First-principles data

1. MnCaSe2 in R-3m: DFT-PBEsol (remark: not the ground state) maximum atom-resolved spin moment 4.428 μB